## Hf2Sn2Se3S5 (Cm)
DFT-PBE results
remark: doubtful: it includes the strain energy of another functional's geometry
mixing energy relative to Sn4Se3S5 and Hf4Se3S5 in the Cm structure: 40.17 meV/atom